Simulation summary

According to DFT (r2SCAN), Sc$_2$SeS$_2$ (Fddd, no. 70) has a density of 3.46 g/cm3, an energy above the convex hull of competing phases of 1 meV atom⁻¹ and an E$_{coh}$ of 5.42 eV atom⁻¹.

At the r2SCAN+rVV10 level, calcium cadmium selenide (Ca$_3$CdSe$_4$) (P$\bar{4}$3m, no. 215) shows a bulk modulus B$_0$ of 40 GPa.